Within r2SCAN-L, PtPd2Au (P4/mmm) is found to have a volume per atom of 16 A^3/atom.